A defect pair of substitutional B on the Mg site and H in an interstitial position in B1 MgO (charge +2, Cs symmetry, local vibrational mode: the highest of 7, mainly a stretch of O-H) was studied in RPBE at r2SCAN's lattice, where its vibrational frequency in the harmonic approximation equals 3425 cm⁻¹.
Within r²SCAN, a defect pair of substitutional F on the O site and substitutional N on the O site in bixbyite In2O3 (defect charge of 0) (remark: such values missed their lab check) is found to have an initial-state O 1s core-level binding energy shift relative to the pristine crystal for an atom 4.0 Å from the defect center of 0.23 eV and an initial-state O 1s core-level binding energy shift relative to the pristine crystal for an atom 4.3 Å from the defect center of -0.14 eV.
Within r2SCAN+rVV10//rev-vdW-DF2, the reaction COOH* → CO2* + H* on Mo/N-terminated β-Mo2N(001) (remark: not checked against measurements) is found to have an energy of reaction with all species adsorbed separately of -0.80 eV.
gaseous CHCl2I (name: dichloroiodomethane) was studied in PBE0-D3(BJ)//ωB97X-D3(BJ) (remark: not checked against measurements; not a one-electron transition, so may not be a spectrum's first strong band), where its vertical detachment energy of the anion (weakly bound fragments) equals 3.32 eV.
the gas-phase dissociation Bi(SiH3)⁺ → Bi⁺ + SiH3 was studied in ωB97M-V//ωB97X-D3(BJ) (remark: not checked against measurements; an atom's spin-orbit lowering may be too small), where its ΔE_diss(0 K) equals 1.77 eV.
The initial uptake of HfCl4 after the inhibitor (dimethylamino)trimethylsilane (100 Pa; a layer with a one-molecule gap in each cell wherever it stays) on amorphous MoO3 slab model of molybdenum native oxide with 4.1 OH/nm² compared to an amorphous SiO2 slab with 4.1 OH/nm² (gas-phase precursor at a pressure of 10 Pa) was studied in transition-state theory on r2SCAN+rVV10 (no better than guessing on published processes) (remark: this method missed its lab check on sticking probabilities; first steps on ideal surfaces, not a film's selectivity; one patch of a glass that a learned potential made; the slab has a lower form; this approach missed its lab check on selectivity; uptake on SiO2 may be too high; uptake on oxidised Mo is rough), where its log₁₀ of the uptake selectivity ratio, oxidized Mo over SiO2, at 150 °C equals 1.5.
I loss from adsorbed SiI3N(C(CH3)(NCH(CH3)2))(CH(CH3)2) to give SiI2N(C(CH3)(NCH(CH3)2))(CH(CH3)2)* and I* on the Si termination of CoSi2(111) was studied in RPBE//rev-vdW-DF2 (remark: a lower, chelated state may have been missed; the reactant is unbound in this method, so this means little), where its forward barrier Ea,fwd, referenced to the adsorbed reactant equals 0.58 eV.
Within r²SCAN, an O atom (bonded to 2 In and 1 Zn; 3.91 Å from the defect) at interstitial H (charge -1; as a hydroxyl; nearest metals Zn at 2.4 Å, Zn at 2.5 Å, In at 2.7 Å, In at 2.8 Å and Ga at 3.2 Å) in amorphous InGaZnO4 (cooled at 270 K/ps) (remark: such values missed their lab check; a learned potential made the glass; metals trap two of the electrons, and in HSE06 such forms are almost never as stable as charge +1) is found to have a C_Q(¹⁷O) of 3.86 MHz and an electric-field-gradient (EFG) asymmetry η of 0.81.
A Si atom (in H4NSi3; bonded to 2 H and N, and to Ru of the surface) of reacted trisilylamine (split into H4NSi3 (on Al and Ru) and 5 × H (on Ru)) on clean RuAl(110) (surface coverage 1.00 nm⁻²) was studied in RPBE ΔSCF on r2SCAN+rVV10 geometries (remark: not checked against measurements; other products may be lower), where its Si 2p3/2 core-level shift (CLS) referenced to Si coordinated by 3 H and N in gas-phase SiH3(NSi2H6), aligned to the vacuum level by adding the adsorbate-free surface's work function equals -3.11 eV.
Within r2SCAN+rVV10, adsorbed XeF2 on bare Ru(0001) (coverage 0.99 per nm², reacted: split into Xe (on Ru) and 2 × F (on Ru), 2 Xe-F bonds opened) (remark: this method missed its lab check) is found to have an energy change on reactive adsorption of the gas-phase molecule (negative if exothermic) of -5.58 eV.
Within PBE0-D3(BJ)/SMD//B3LYP-D4, HCl + Si(NH2)(NHSiH3)3 → NH3 + SiCl(NHSiH3)3 (in water) (purely implicit solvation in pure water, undissociated molecules at 1 M) (remark: checked against only a few measurements) is found to have a ΔG of reaction (25 °C) of -51.4 kJ mol⁻¹.
The reaction SiH2Cl2(g) → SiHCl2* + H* (dissociative adsorption; SiHCl2 goes to the Ge atom and H to the Si atom) at the two atoms of one dimer (bare Si and bare Ge) on H-terminated Si(001)-(2×1) except at the reaction site (2.36 nm² slab cell) was studied in r2SCAN+rVV10 (remark: this method missed its lab check on barriers), where its forward reaction barrier from the adsorbed state equals 0.18 eV, its apparent activation energy (TS relative to the separated reactants) equals -0.21 eV, its reverse reaction barrier equals 2.01 eV and its overall activation energy, largest rise from any state to a later one equals 0.18 eV.
Within r²SCAN, an ordered alloy with Y on 1 of 2 Al sites in AlN (P63mc) (wurtzite structure, neutral AlYN2 cell of symmetry P3m1, Y fills whole (0001) planes, in tension along [0001], other stresses relaxed) is found to have a length of the most stretched Y–N bond at 12.5% tensile strain of 2.568 Å, a length of the most stretched Y–N bond at 15% tensile strain of 2.661 Å, a length of the most stretched Y–N bond at 17.5% tensile strain of 2.791 Å, a length of the most stretched Y–N bond at 20% tensile strain of 2.942 Å and a length of the most stretched Y–N bond at 22.5% tensile strain of 3.144 Å.
an adatom of Ti on free-standing monolayer 2H-MoS2 was studied in dielectric-dependent range-separated hybrid r2SCAN (remark: such values missed their lab check), where its E(+2/+1) - E_VBM equals 0.66 eV, its E_CBM - E(+2/+1) equals 2.10 eV, its ε(+2/+1) vs. vacuum equals -6.00 eV, its E(+1/0) - E_VBM equals 1.18 eV, its E_CBM - E(+1/0) equals 1.57 eV and its ε(+1/0) vs. vacuum equals -5.48 eV.
Within optB88-vdW//rev-vdW-DF2, SiOCH(CH2N(CH3)2)(CH3) on Cu(111) (remark: the same calculation in rev-vdW-DF2 missed its lab check) is found to have a formation energy referenced to gas-phase CH4, NH3, H2O, SiH4 and H2 of 3.12 eV.
HfO2 (polar orthorhombic, No. 29) doped with Gd and Ta on 3.12% and 3.12% of the cation sites respectively (stress-free, one SQS (Hf30GdTaO64), homogeneous switching, polar layers become spacers and spacers become polar) was studied in r2SCAN+rVV10 (remark: not checked against measurements), where its relative energy of the reversed state (initial state = 0, dopants not redistributed) equals 0.2 meV per formula unit and its Ps along c (ΔP/2) equals 53.8 μC cm⁻².
Re on Hf's site in monoclinic HfO2 (P21/c) (net spin 1 μB at charge -2 and 0 μB at charge -3, in a metastable form at charge -2) was studied in HISS (remark: one charge is never the lowest (negative U); such barriers missed their lab check, and real ones can be far lower), where its classical electron-capture energy barrier from the crossing of the configuration-coordinate curves, initial charge -2 equals 0.00 eV and its Marcus barrier for electron capture in charge state -2 equals 0.00 eV.
Within rev-vdW-DF2, BC on Al-terminated γ-TiAl(110) is found to have a sum of net atomic Bader charges over the adsorbate of -3.07 e, an adsorbate-induced work function change, one adsorbate per 1.37 nm² of 0.00 eV and a highest adsorbate normal-mode frequency (harmonic approximation) of 871 cm⁻¹.
a (001)-oriented freestanding β-Ga2O3 (C2/m) film 6 cation layers thick (hkl for a 12.2 × 3.0 × 5.8 Å cell, 2×1 in-plane cell, +2 NH3 per face per 37 Å²) was studied in LDA on r2SCAN+rVV10 geometries (remark: not checked against measurements), where its specific surface energy (mean of both faces, relative to the crystal and free NH3 at 0 K) equals -0.2 J/m², its energy relative to the bulk β (C2/m) phase and free NH3 at 0 K equals -29.7 meV per cation and its average adsorption energy E_ads per NH3 molecule, referenced to the clean slab (negative if favourable) equals -2.152 eV.
A defect pair of a Ga vacancy defect and H in an interstitial position in zinc-blende AsGa (F-43m, cubic) (charge 0, spin 1, about Cs symmetry, nucleus: As with 4 Ga at 2.45 to 2.48 Å, 4.08 Å from the atom with the most spin, mean of 2 alike) was studied in PBEsol on HSE06 geometries (remark: the ground state is unsure; not a gapped ground state in this method), where its quadrupole coupling constant e²qQ/h of ⁷⁵As equals 9.18 MHz and its integrated spin magnetization in the atom's Voronoi volume equals 0.039 electrons.
A Hf atom (bonded to 7 O at 2.04 to 2.38 Å; 2.1 Å from the defect's centre; 3.2 Å into the monoclinic HfO2(010) from the electrode's outer plane) at an O vacancy (2.1 Å into the monoclinic HfO2(010) from the electrode's outer plane) in a stack of O-enriched TiN(001)/monoclinic HfO2(010)/TiN(001) heterostructure (O excess of 7.5 nm⁻²) was studied in r2SCAN ΔSCF (remark: atoms' shifts narrowly missed their lab check; one small model of the interface; includes a wider rearrangement of the stack; the oxide's binding energies are probably too high), where its ΔBE (Hf 4f, Fermi-referenced solid minus vacuum-referenced HfF4 gas) equals -8.33 eV.
polar orthorhombic HfO2 (space group 29) with cation-site Sb at 18.8% and compensating O vacancies on 4.69% of the O sublattice (at zero stress, single quasirandom Hf26Sb6O61 supercell without domain walls, tensor axes: 1 long axis, 3 along P (P = 0 in fluorite)) was studied in r²SCAN (remark: not checked against measurements), where its piezoelectric charge constant d33 equals -1.7 pm/V, its piezoelectric charge constant d31 equals -7.4 pm/V, its piezoelectric charge constant d32 equals -3.7 pm/V, its piezoelectric charge constant d15 equals -12.7 pm/V, its piezoelectric charge constant d24 equals 4.1 pm/V and its film piezoelectric modulus d33,f under substrate clamping, along c equals -4.26 pm/V.
the bond scission of adsorbed CH3CHCH2 that gives CH2CHCH2* and H* on molybdenum (111) was studied in rev-vdW-DF2 (remark: not checked against measurements), where its energy of reaction with all species adsorbed separately equals -0.27 eV.
An O atom (bonded to H and C, and to Si of the surface) of intact adsorbed MeOH on bare NiSi(010), in the setting Pnma, whose b is the shortest axis (coverage 0.89 per nm²) was studied in PBEsol ΔSCF on r2SCAN+rVV10 geometries (remark: its lab check passed, but had no case like this; the thin slab distorts; the surface is metastable, as it has a lower form), where its O 1s core-level binding energy relative to EF (calibrated against one experimental peak) equals 534.08 eV.
the nonpolar orthorhombic Pbcn polymorph of Hf0.5Zr0.5O2 (coherent with the (001) plane of the polar phase at -3% biaxial strain, in its own most stable orientation, one SQS supercell (Hf16Zr16O64)) was studied in r2SCAN+rVV10, where its Hf effective coordination number equals 5.8, its average bond distance of Hf to its bonded neighbors equals 2.069 Å, its Zr effective coordination number equals 5.7, its average bond distance of Zr to its bonded neighbors equals 2.082 Å, its O effective coordination number equals 2.9 and its average bond distance of O to its bonded neighbors equals 2.075 Å.
Within PBE0-D3(BJ)//ωB97X-D3(BJ), the gas-phase dissociative ionization e⁻ + InHEt → InEt + H⁺ + 2 e⁻ (remark: not checked against measurements) is found to have a thermochemical onset at 0 K of 15.07 eV.
the gas-phase dissociative ionization e⁻ + 2-C5F8 → CF3CF2CCCF2 + F⁺ + 2 e⁻ (parent molecule: octafluoro-2-pentyne) was studied in ωB97M-V//ωB97X-D3(BJ), where its thermochemical onset at 0 K equals 22.30 eV.
An O atom (bonded to 3 Ga; 3.02 Å from the defect) at an O vacancy (charge 0; the missing O was bonded to 2 Ga and 2 Zn; nearest metals Zn at 1.6 Å, Ga at 1.6 Å, Zn at 2.2 Å, Ga at 2.3 Å and Ga at 3.2 Å) in a-GaZnO (Ga:Zn = 5:1) was studied in r²SCAN (remark: not checked against measurements; a learned potential made the glass; with the core hole its sign may differ), where its initial-state contribution to the O 1s binding energy shift from the average over O atoms in the defect-free film equals 0.01 eV and its initial-state O 1s core-level shift (CLS) from the same atom's binding energy in the pristine structure equals 0.01 eV.
The reaction [S]* + Ta(NMe2)5 → NMe2* + [S]Ta(NMe2)4* (Ta(NMe2)5 = pentakis(dimethylamido)tantalum) at a full inhibitor layer of butanethiol (bound by BuSH → C4H9* + S* + ½ H2; 2.7 per nm²), less one molecule per cell, on bare W(110) (1.48 nm² cell, gas at 10 Pa) was studied in transition-state theory on optB88-vdW//r2SCAN+rVV10 (remark: not checked against measurements; from a constrained structure, not a true saddle; the product can fall back, so it assumes a further step that takes 1 s; the separated products may be too high; with estimated vibrations), where its base-10 logarithm of the per-site net rate in s⁻¹ at 150 °C, assuming no competing reactions equals -11.7, its base-10 logarithm of the per-site net rate in s⁻¹ at 250 °C, assuming no competing reactions equals -12.5 and its base-10 logarithm of the per-site net rate in s⁻¹ at 350 °C, assuming no competing reactions equals -13.4.
Within ωB97M-V//ωB97X-D3(BJ), the gas-phase dissociation Ni(MeCp)(OH)⁺ → Ni(MeCp)⁺ + OH (remark: not checked against measurements; spin-contaminated; a ground state's spin is unsure) is found to have a ΔE_diss(0 K) of 2.89 eV.
Within transition-state theory on r2SCAN on r2SCAN+rVV10 geometries, one Ar atom in fluorinated silicate glass (SiOF) containing 7 at.% F (Si36F8O68 cell) (remark: not checked against measurements; the glass is a bond-switching model; may hold only below about 10^5 Pa; uncertain by an order of magnitude or more; a real film may be far more permeable) is found to have a 5-cell median of log₁₀ permeability at 25 °C in the dilute limit, with permeability in mol·m/(m²·s·Pa) of -29.1.
Within PBEsol (partly with r2SCAN force constants) + T-matrix and Boltzmann transport, a vacancy on the As sublattice of zinc-blende AlAs (net charge +3 per defect, number density 1 x 10^20/cm^3, scattering by free charge carriers excluded) (remark: the same calculation in r2SCAN missed its lab check on dopants that give free carriers; the defect's scattering is probably a little low; a lower structure may have been missed; this charge state may not be the stable one) is found to have a 200 K lattice thermal conductivity of 23.9 W/(m K), a 400 K lattice thermal conductivity of 15.4 W/(m K) and a 600 K lattice thermal conductivity of 11.8 W/(m K).